DSH predicts that Bi2RbS4Tl (No. 5) has a theoretical E_gap of 2.0 eV.

HSE06 predicts that As6GaIn6Sb (No. 160) has a theoretical E_gap of 0.2 eV.